First-principles data

Task: estimate the r2SCAN result for Sc8CoCu2 (space group #12).
Answer: ⟨q_Bader⟩(Sc) 1.18 e, ⟨q_Bader⟩(Co) -3.54 e and ⟨q_Bader⟩(Cu) -2.94 e

Q: What does r2SCAN+rVV10 give for Rb2KAu3As2 (space group R-3m)?
A: The ⟨q_Bader⟩(Rb) is 0.75 e, the ⟨q_Bader⟩(K) is 0.82 e, the ⟨q_Bader⟩(Au) is -0.40 e and the ⟨q_Bader⟩(As) is -0.56 e.

Task: estimate the r2SCAN result for V2Mn3Ga (space group Cmmm).
Answer: ⟨q_Bader⟩(V) 0.59 e, ⟨q_Bader⟩(Mn) -0.22 e and ⟨q_Bader⟩(Ga) -0.52 e

Task: estimate the r2SCAN+rVV10 result for KZr2Te6 (space group #38).
Answer: ⟨q_Bader⟩(K) 0.80 e, ⟨q_Bader⟩(Zr) 1.74 e and ⟨q_Bader⟩(Te) -0.71 e

Q: What does r2SCAN give for NaNb13O33 (space group C2/m)?
A: The ⟨q_Bader⟩(Na) is 0.92 e, the ⟨q_Bader⟩(Nb) is 2.88 e and the ⟨q_Bader⟩(O) is -1.16 e.

Task: estimate the r2SCAN result for Sc11Zn4Al9 (space group #65).
Answer: ⟨q_Bader⟩(Sc) 1.35 e, ⟨q_Bader⟩(Zn) -1.59 e and ⟨q_Bader⟩(Al) -0.94 e

Task: estimate the r2SCAN result for Mg2NbPd3 (space group #123).
Answer: ⟨q_Bader⟩(Mg) 1.57 e, ⟨q_Bader⟩(Nb) 1.01 e and ⟨q_Bader⟩(Pd) -1.38 e

Task: estimate the r2SCAN result for Pu3SnC (space group Pm-3m).
Answer: ⟨q_Bader⟩(Pu) 1.15 e, ⟨q_Bader⟩(Sn) -1.64 e and ⟨q_Bader⟩(C) -1.82 e

Q: What does r2SCAN give for Ce3As2N2 (space group #12)?
A: The ⟨q_Bader⟩(Ce) is 1.85 e, the ⟨q_Bader⟩(As) is -1.30 e and the ⟨q_Bader⟩(N) is -1.48 e.

Q: What does r2SCAN give for Cu2SbSe4 (space group P-42m)?
A: The ⟨q_Bader⟩(Cu) is 0.46 e, the ⟨q_Bader⟩(Sb) is 1.11 e and the ⟨q_Bader⟩(Se) is -0.51 e.

Q: What does r2SCAN give for Ti2MnCo9 (space group R3m)?
A: The ⟨q_Bader⟩(Ti) is 1.36 e, the ⟨q_Bader⟩(Mn) is 0.53 e and the ⟨q_Bader⟩(Co) is -0.36 e.

Task: estimate the r2SCAN result for Zr3Rh2Cu (space group #123).
Answer: ⟨q_Bader⟩(Zr) 1.49 e, ⟨q_Bader⟩(Rh) -1.62 e and ⟨q_Bader⟩(Cu) -1.22 e

Task: estimate the r2SCAN+U+rVV10 result for Fr2WI6 (space group #225).
Answer: ⟨q_Bader⟩(Fr) 0.83 e, ⟨q_Bader⟩(W) 1.44 e and ⟨q_Bader⟩(I) -0.52 e

Task: estimate the r2SCAN result for Zr2TiGa2 (space group #127).
Answer: ⟨q_Bader⟩(Zr) 1.21 e, ⟨q_Bader⟩(Ti) 0.79 e and ⟨q_Bader⟩(Ga) -1.61 e

Q: What does r2SCAN+rVV10 give for RbHBrF (space group #8)?
A: The ⟨q_Bader⟩(Rb) is 0.88 e, the ⟨q_Bader⟩(H) is 0.68 e, the ⟨q_Bader⟩(Br) is -0.76 e and the ⟨q_Bader⟩(F) is -0.79 e.

Task: estimate the r2SCAN+U result for MnScPaO6 (space group #149).
Answer: ⟨q_Bader⟩(Mn) 2.02 e, ⟨q_Bader⟩(Sc) 2.10 e, ⟨q_Bader⟩(Pa) 3.06 e and ⟨q_Bader⟩(O) -1.20 e